DFT results

We ran MACE-MPA-0 (machine-learned potential) on Cr₂Te₃ [R3̄] and found that its stiffness matrix element C44 is 29.66 GPa, its ν (Hill average) is 0.245, its longitudinal sound velocity v_l (polycrystalline) is 3.458 km s⁻¹, its transverse acoustic velocity v_T in polycrystalline form is 2.010 km s⁻¹ and its θ_D from the mean sound velocity is 224.9 K. When Cd₄S₂SeTe [P3m1] is calculated with Stillinger-Weber (force field), the stiffness matrix element C44 is 28.79 GPa, the ν (Hill average) is 0.260, the longitudinal sound velocity v_l (polycrystalline) is 4.156 km s⁻¹, the transverse acoustic velocity v_T in polycrystalline form is 2.367 km s⁻¹ and the θ_D from the mean sound velocity is 259.1 K.